Within DFT-PBEsol, the band of the torsion of OH bonded to Hf (one mode per cell) at the reacting site after the step Hf-O-H* + AlMe3 → Hf-O-AlMe2* + CH4 (earlier: HfCl4 binds at O-H and loses Cl as HCl, then H2O replaces the grafted group's Cl with OH, releasing HCl (three times)) on α-cristobalite SiO2(101) with 4.9 single silanols per nm² (1.6 nm² cell) (remark: such values missed their lab check in r2SCAN+rVV10; the product may have lower forms; less sure, as it couples to atoms that were held) is found to have a band position (harmonic approximation) of 370 cm-1.